First-principles data

* BaMg<sub>4</sub>AgIn<sub>2</sub> in No. 166: r²SCAN NN Mg–Ag separation 2.66 angstrom, NN Mg–In separation 2.85 angstrom, NN Ba–Mg separation 3.68 angstrom